First-principles data

At the HSE06 level, Al2LuScO6 (space group P-6m2) shows a computed band-gap energy of 4.3 eV. According to MACE-MPA-0 (machine-learned potential), Mg₄PbSiO₈ (space group F4̄3m) (+1% isotropic strain within the (111) plane) has a strain energy per atom of 1.969 meV per atom and an avg. in-plane stress (+ = tension) of 2.784 GPa. According to PET-MAD-S 1.6 (machine-learned potential), CdHgZn₂Te₄ (space group Cm) has a shear modulus (VRH average) of 16.17 GPa and a Hill Young's modulus EH of 43.04 GPa. According to PBEsol, LiCaAgAl (space group F4̄3m) (under 2.5 GPa pressure) has a lowest q = 0 optical phonon frequency ν_opt (minus sign if imaginary) of 126.7 cm-1. At the AM05 level, MgPd₃ (space group Cmmm) shows an electronic density of states near the Fermi level (within about 0.2 eV) of 0.684 states/eV per atom. According to PBEsol, HFeSe₂ (space group Pnnm) (+3% isotropic strain within the (100) plane) has a magnetic moment of 0.2 μ_B/atom. According to PBEsol, Ge₇Si (space group P3m1) has a cell volume per atom of 22 Å³ per atom. According to LDA, Al₂NP (space group R3m) has a lowest q = 0 optical phonon frequency ν_opt (minus sign if imaginary) of 149.6 cm-1. According to r2SCAN+D4, a freestanding sheet of Bi₅SbTe₉ has a computed direct gap Eg,dir of 1.364 eV. At the MACE-MPA-0 (machine-learned potential) level, TaNbN₂ (space group P3̄m1) shows a B0 of 342 GPa. At the PBE level, CoAg (space group Pmm2) (with the lattice vectors of CoCu) shows a magnetic moment of 0.7 μ_B/atom. According to mBJ, Mg₂Zn₅S₆Se (space group R3m) has a computed direct gap Eg,dir of 3.295 eV. At the PBEsol level, orthorhombic perovskite BTO (+2% (010) biaxial strain, out-of-plane dimension fixed) shows a lowest q = 0 optical phonon frequency ν_opt (minus sign if imaginary) of -191.6 cm-1, a mean electronic dielectric constant ε∞ of 5.781 and an orientationally averaged refractive index in the long-wavelength limit of 2.404. In the lab, unstrained BaTiO3 (P4mm) shows an electronic permittivity of 5.76 (square of refractive index). In the lab, unstrained BaTiO3 (orthorhombic, Amm2) shows a refractive index of 2.395 (at 589 nm, least principal value). At the PBE level, Pt5InAs (space group P4/mmm) (+3% biaxial strain in the (100) plane, other dimensions held) shows a ⟨dNN⟩ of 2.686 angstrom, a minimum first-shell coordination distance d_min of As of 2.578 angstrom and a maximum distance from As to its first-shell neighbors of 2.622 angstrom. According to PBE, Ca4ZnO5 (space group I4/mmm) has a formation enthalpy of -2.6 eV per atom. According to PBE, Ga₅AlAs₆ (space group P3m1) has a ρ_calc of 4.813 g/cm^3, a ⟨dNN⟩ of 2.485 angstrom, a cell parameter a of 4.051 angstrom, a lattice parameter c of 20.03 angstrom and an average As-site bond length (4 nearest neighbors) of 2.488 angstrom. According to BLYP, a sheet of V2CO2 (remark: doubtful) has an electron work function of 5.0 eV. According to revPBE, SnSi4C5 (space group R3m) (remark: doubtful: it includes the strain energy of another functional's geometry) has a formation enthalpy of 0.1 eV per atom. According to PBEsol, Ba₂HfZrO₆ (space group P4/mmm) (-2.4% (110) biaxial strain, out-of-plane dimension fixed) has a static εr of 46. At the PBEsol level, FeSi-type ruthenium monosilicide (space group P2₁3) (+3.6% isotropic strain within the (001) plane) shows a ρ_calc of 8.013 g/cm^3, a ⟨dNN⟩ of 2.377 angstrom, a minimum first-shell coordination distance d_min of Ru of 2.377 angstrom, a maximum distance from Ru to its first-shell neighbors of 2.937 angstrom and an εzz (z normal to the (001) plane) of -3.363 %. In experiments on unstrained RuSi (FeSi type, P213), the density is 8.25 g/cm³. At the PET-OMat-S (machine-learned potential) level, MgCdSe₂ (space group P3m1) (with the lattice vectors of MgZnSe₂) shows a shear modulus (VRH average) of 11.12 GPa, a Hill Young's modulus EH of 31.72 GPa, a C11 of 87.34 GPa, a C12 of 68.42 GPa, a C13 of 59.45 GPa and a C33 of 94.11 GPa. At the PBEsol level, MoSb₂ (space group Pnnm) (-0.8% isotropic strain within the (001) plane) shows a cell parameter a of 6.241 angstrom, a lattice parameter b of 6.812 angstrom, a lattice parameter c of 3.190 angstrom, a ρ_calc of 8.312 g/cm^3, a ⟨dNN⟩ of 2.682 angstrom and a minimum first-shell coordination distance d_min of Sb of 2.682 angstrom. According to SevenNet-l3i5 (machine-learned potential), KBiO2 (space group R-3m) has a shear modulus (VRH average) of 32.29 GPa, a Hill Young's modulus EH of 82.43 GPa, a C11 of 130.6 GPa, a C12 of 45.50 GPa, a C13 of 30.53 GPa and a C33 of 91.03 GPa. According to PBEsol, Nb₂CN (space group Amm2) has an electronic density of states near the Fermi level (within about 0.4 eV) of 0.414 states/eV per atom. At the EAM (force field) level, TiW (space group Cmmm) (+3.6% uniaxial strain along [001]) shows a cell volume per atom of 17 Å³ per atom. According to PBEsol, In₂GeHfO₇ (space group Cm) (+1.5% isotropic strain within the (001) plane) has a maximum distance from Ge to its first-shell neighbors of 1.796 angstrom and an εzz (z normal to the (001) plane) of -1.552 %. According to LAK, SiGe (space group Pmma) has a cell volume per atom of 22 Å³ per atom. At the PBE level, NaCuO (space group I4/mmm) (-1.5% isotropic strain within the (100) plane) shows a reciprocal of the direction-averaged inverse hole effective mass of 3.637 m_e, a strain energy per atom of 1.974 meV per atom and an avg. in-plane stress (+ = tension) of -1.224 GPa. At the PET-OMAD-S (machine-learned potential) level, MgGeN2 (space group P3m1) (+3% biaxial strain in the (0001) plane, other dimensions held) (remark: without LO-TO splitting) shows a highest Γ-point phonon frequency of 773 cm-1. According to LDA, barium hydride iodide (space group P4/nmm) (sheared by +1.12% between the [100] and [001] axes) has a lowest q = 0 optical phonon frequency ν_opt (minus sign if imaginary) of 64.67 cm-1, a mean electronic dielectric constant ε∞ of 5.019 and an orientationally averaged refractive index in the long-wavelength limit of 2.240. At the PBEsol level, scotlandite (lead sulfite) (+0.75% isotropic strain within the (010) plane) shows an electron effective mass of 0.66 m_e. At the PBE level, β-tin nitride (uniaxially strained by +1.5% along [0001]) shows a strain energy per atom of 2.469 meV per atom and an applied uniaxial stress (σ > 0 for tension) of 3.011 GPa.